[PBEsol] wurtzite CdSe: c33 = 82.36 GPa, c44 = 12.69 GPa, Voigt-Reuss-Hill Poisson ratio ν_VRH = 0.370, longitudinal sound velocity v_l (polycrystalline) = 3.575 km/s, S-wave velocity of the polycrystalline material = 1.623 km/s, Θ_D (elastic) = 178.8 K [measured: C33 = 81.7 GPa (hexagonal, 298 K, ultrasound), C44 = 13.17 GPa (single crystal, 298 K), Poisson's ratio = 0.37, longitudinal speed of sound = 3.86 km/s (300 K), transverse speed of sound = 1.54 km/s (single crystal, 300 K, piezoelectrically active shear mode), Debye temperature = 181 K]
[PBEsol] tetragonal Ga3P2As (I-4m2): c33 = 125.1 GPa, c44 = 62.51 GPa, Voigt-Reuss-Hill Poisson ratio ν_VRH = 0.241, empirically predicted hardness H_V = 7.487 GPa, longitudinal sound velocity v_l (polycrystalline) = 5.638 km/s, S-wave velocity of the polycrystalline material = 3.292 km/s
[PBEsol] wurtzite ZnO (P63mc): c33 = 216.3 GPa, c44 = 35.29 GPa, Voigt-Reuss-Hill Poisson ratio ν_VRH = 0.377, longitudinal sound velocity v_l (polycrystalline) = 5.903 km/s, S-wave velocity of the polycrystalline material = 2.624 km/s, Θ_D (elastic) = 387.3 K [measured: C33 = 218 GPa (zincite, single crystal, 298 K), C44 = 42.47 GPa (hexagonal, single crystal, 298 K), Poisson's ratio = 0.358 (hexagonal, polycrystal, 293 K), longitudinal speed of sound = 6.4 km/s (300 K), transverse speed of sound = 2.95 km/s (zincite), Debye temperature = 419 K (298 K, from elastic constants, sound velocities)]
[PBEsol] hexagonal NbWCo6 (P-6m2): c33 = 548.0 GPa, c44 = 130.0 GPa, Voigt-Reuss-Hill Poisson ratio ν_VRH = 0.283, longitudinal sound velocity v_l (polycrystalline) = 6.478 km/s, S-wave velocity of the polycrystalline material = 3.565 km/s, Θ_D (elastic) = 526.9 K